Computed values

GaAlGe2Se2 (space group R3m) was studied in HSE06 hybrid DFT, where its calculated smallest direct band-gap energy Eg,dir equals 1.29 eV and its calculated band gap including spin-orbit coupling equals 1.18 eV.
Within r2SCAN meta-GGA, Pt2As (space group I4/mmm, tetragonal) is found to have a V/N of 17.3 Å^3/atom.
RbVMoO6 (space group Pnma, orthorhombic) was studied in r2SCAN meta-GGA, where its incompressibility equals 40 GPa.
Within r2SCAN+U, MnTiO4 (space group P4_2/m, tetragonal) is found to have a maximum local magnetic moment of 2.59 Bohr magnetons, a magnetisation μ0M of 0.00 T and a min(E_non-FM) − EFM of -22 meV per magnetic atom.
Within r2SCAN+rVV10, Ca3GeO4(O2) (space group Pnma, orthorhombic) is found to have a density ρ of 3.56 g cm⁻³, an energy relative to competing phases of 37 meV/atom and an atomization energy per atom of 5.39 eV/atom.
half-Heusler ZrIrAs (space group F-43m) (elements: As and Ir) was studied in r2SCAN meta-GGA, where its ΔE for the lowest-energy As↔Ir site swap equals 5.78 eV.
Within DFT (PBEsol), Ba2Sr2La12Ni16Sn29Sb3 (space group Cmm2, orthorhombic) is found to have a density ρ of 7.66 g cm⁻³, an energy relative to competing phases of 21 meV/atom and a density of states at the Fermi energy of 0.48 per eV per atom.
Within r2SCAN meta-GGA, GaAsSe (space group R-3m, rhombohedral) is found to have a magnetic moment of 0.00 μ_B/atom.
Within r2SCAN with the RPA's correction, a neutral missing palladium atom in BaPd5 (space group P6/mmm, hexagonal) is found to have a Pd vacancy formation energy with RPA correction of 0.86 eV.
Within r2SCAN meta-GGA, the (111) surface of Fe2Pt3Al (space group P2/m) is found to have a surface formation energy of 1.70 J/m².
Within r2SCAN meta-GGA, PtZr4C2Cl3 (space group C2/m, monoclinic) is found to have a density ρ of 6.31 g cm⁻³, an atomization energy per atom of 6.15 eV/atom and a density of states at the Fermi energy of 0.253 per eV per atom.
hexagonal BaTiO3 (space group P63/mmc) was studied in the study of doping limits (r2SCAN, against HSE06's band edges), where its E_CBM − E_pin for n-type doping equals -0.85 eV and its Fermi-level limit for hole doping, measured upward from the top of the valence band equals 1.35 eV.
Within r2SCAN meta-GGA, CaB2O2(OH)4 (space group C2/c) is found to have a density ρ of 2.55 g cm⁻³, an energy relative to competing phases of 0 meV/atom and an atomization energy per atom of 5.21 eV/atom. When it is measured, the density is 2.54 g/cm³ (vimsite).
Within HSE06 hybrid DFT, NaSn2O3(OH)3 (space group Cm, monoclinic) is found to have a calculated band gap Eg of 4.55 eV.
Sr3PbSe4 (space group Cmcm, orthorhombic) was studied in r2SCAN meta-GGA, where its r2SCAN electronic dielectric constant equals 7.29.
Within r2SCAN meta-GGA, Sr3Cd2P2Se2 (space group R-3m) is found to have an incompressibility of 52 GPa.
Within HSE06 hybrid DFT, HfSi2P4 (space group R3m, rhombohedral) is found to have a calculated smallest direct band-gap energy Eg,dir of 0.90 eV and a calculated band gap including spin-orbit coupling of 0.55 eV.
Within r2SCAN+rVV10, Pb8Tb18NiI18 (space group P-3m1, trigonal) is found to have a V/N of 34.9 Å^3/atom.
Within r2SCAN meta-GGA, the (0 0 1) K2Cu2TiS4 surface (space group P4_2/mcm, tetragonal) is found to have a VBM depth below vacuum of 2.05 eV.
Within r2SCAN+rVV10, CoSiTe (space group P2_1/c, monoclinic) is found to have a ΔHf of -0.17 eV/atom.
Within r2SCAN meta-GGA, ThNbB4 (space group Cmmm, orthorhombic) is found to have a V/N of 11.8 Å^3/atom.
Within r2SCAN meta-GGA, Fe2AlB2 (space group I41/amd) is found to have a density ρ of 5.88 g cm⁻³, an energy relative to competing phases of 9 meV/atom, an atomization energy per atom of 5.37 eV/atom and a density of states at the Fermi energy of 0.16 per eV per atom.
the (11-20) Y6Pt7Ag surface (space group R-3, rhombohedral) was studied in r2SCAN meta-GGA, where its surface formation energy equals 1.19 J/m².
Within r2SCAN+rVV10, KTi2W3In2 (space group P4/nmm, tetragonal) is found to have a magnetic moment of 0.00 μ_B/atom.